* AcCdPO (space group P4/nmm, #129): HSE06 hybrid DFT theoretical band gap 2.1 eV